{"compound": "ScPt2Ni", "space_group": "I4/mmm, no. 139", "method": "DFT-LDA", "density of states N(E) averaged over approximately E_F ± 0.2 eV [states/eV per atom]": 1.276, "average band velocity magnitude at E_F [10⁵ m/s]": 2.166, "spin polarization around the Fermi energy [%]": -18.47, "largest on-site spin moment [μ_B]": 0.174}
{"compound": "Ga2Si2Se7", "space_group": "C2/m, no. 12", "method": "HSEsol", "CBM effective mass [m0]": 0.42}
{"compound": "Sn7S6Se", "space_group": "R-3, no. 148", "system": "+1.5% biaxial strain in the (11-20) plane", "method": "DFT (PBEsol)", "V/N [A^3/atom]": 24.4}
{"compound": "LiSr2AgP2", "space_group": "P-6m2, no. 187", "method": "AM05", "elastic stiffness coefficient c33 [GPa]": 75.57, "elastic stiffness coefficient c44 [GPa]": 36.53, "ν (Hill average)": 0.209, "aggregate compressional wave velocity V_P [km/s]": 4.931, "transverse acoustic velocity v_T in polycrystalline form [km/s]": 2.992, "Debye temperature Θ_D from the average sound velocity [K]": 350.0}
{"compound": "Fe3Ir2Ni5", "space_group": "P3m1, no. 156", "system": "+3% uniaxial strain along [0001], other dimensions held", "method": "PET-OMat-S (machine-learned potential)", "E_strained − E_unstrained [meV per atom]": 10.68, "applied uniaxial stress (σ > 0 for tension) [GPa]": 9.149}
{"compound": "CaReSb2", "space_group": "P4/nmm, no. 129", "method": "PET-OMat-S (machine-learned potential)", "V/N [A^3/atom]": 24.4}
{"compound": "Nb5WCo4", "space_group": "P4/mmm, no. 123", "method": "vdW-DF3-opt1", "V/N [A^3/atom]": 14.4}
{"compound": "ordered ScZr0.5Ti0.5Co2", "space_group": "P4/mmm, no. 123", "method": "DFT (r2SCAN)", "remark": "doubtful", "formation energy from the elements [eV per atom]": -0.36}